Computed values

formula; symmetry; theory; result
CsInSe2; No. 15; r2SCAN+rVV10; "hole mass (along b) 0.96 m_e; hole mass (along a) 0.96 m_e; hole mass (normal to the ab plane) 37 m_e"
C6O3N6; No. 176; r2SCAN+rVV10; hole mass (along c) 16 m_e
Ra2CuHgO4; No. 123; DFT-r2SCAN; hole mass (in the ab plane) 0.34 m_e
K2FeAlB2P4O16(OH)2; No. 1; r2SCAN+U; "hole mass (at 4° from a) 3.7 m_e; hole mass (at 11° from the normal to the ab plane) 16 m_e"
CsC3ON3; P21/c; DFT-r2SCAN; "hole mass (along a) 4.5 m_e; hole mass (normal to the ab plane) 12 m_e"
SrAgTeBr; R-3m; r2SCAN+rVV10; "hole mass (in the ab plane) 0.78 m_e; hole mass (along c) 44 m_e"
C13H10Br2N2; No. 15; r2SCAN+rVV10; "hole mass (at 5° from [101]) 3.4 m_e; hole mass (along b) 17 m_e; hole mass (at 20° from c) 28 m_e"
Li2HgI4; I-42m; r2SCAN+rVV10; "hole mass (in the ab plane) 1.2 m_e; hole mass (along c) 1.3 m_e"
Li6CuF8; I4/mmm; DFT-r2SCAN; "hole mass (in the ab plane) 18 m_e; hole mass (along c) 7.2 m_e"
Hf2Pt2GaSb; No. 122; DFT-r2SCAN; "hole mass (in the ab plane) 0.73 m_e; hole mass (along c) 0.77 m_e"
RbLiU2S5; No. 140; DFT-r2SCAN; "hole mass (in the ab plane) 5.5 m_e; hole mass (along c) 16 m_e"
K2ZnS2; No. 72; r2SCAN+rVV10; "hole mass (along a) 2.8 m_e; hole mass (along b) 3.1 m_e; hole mass (along c) 4.6 m_e"
Zn2AuGaTe4; No. 121; r2SCAN+rVV10; "hole mass (in the ab plane) 0.48 m_e; hole mass (along c) 0.47 m_e"
CaZrGeO5; No. 2; DFT-r2SCAN; "hole mass (at 2° from c) 0.68 m_e; hole mass (at 14° from the normal to the bc plane) 9.9 m_e; hole mass (at 20° from b) 17 m_e"
CsCrTiF6; C2; r2SCAN+U; "hole mass (at 8° from the normal to the ab plane) 7.1 m_e; hole mass (along b) 7.3 m_e; hole mass (at 8° from a) 41 m_e"
BiAuBr6; No. 2; r2SCAN+rVV10; "hole mass (at 5° from c) 2.7 m_e; hole mass (at 13° from b) 4.2 m_e; hole mass (at 6° from the normal to the bc plane) 7.5 m_e"
Rb3GaBi2; No. 72; r2SCAN+rVV10; "hole mass (along b) 1.2 m_e; hole mass (along c) 1.2 m_e; hole mass (along a) 1.8 m_e"
La2AuScTe5; No. 36; r2SCAN+rVV10; "hole mass (along a) 0.13 m_e; hole mass (along c) 0.55 m_e; hole mass (along b) 1.0 m_e"
Nd3Si2O8Cl; No. 15; DFT-r2SCAN; "hole mass (at 19° from the normal to the ab plane) 2.9 m_e; hole mass (along b) 4.5 m_e; hole mass (at 19° from a) 10 m_e"
Na4ZnU3N8; No. 166; DFT-r2SCAN; "hole mass (in the ab plane) 1.2 m_e; hole mass (along c) 6.1 m_e"
GaSnSbO6; No. 163; DFT-r2SCAN; "hole mass (in the ab plane) 22 m_e; hole mass (along c) 2.3 m_e"
Cs4Rb3NaCl8; R-3m; r2SCAN+rVV10; "hole mass (in the ab plane) 5.5 m_e; hole mass (along c) 5.6 m_e"
La2GdB10O19; C2; DFT-r2SCAN; "hole mass (along b) 10 m_e; hole mass (along a) 38 m_e"
CsTlRe2O8; No. 164; r2SCAN+rVV10; hole mass (in the ab plane) 2.4 m_e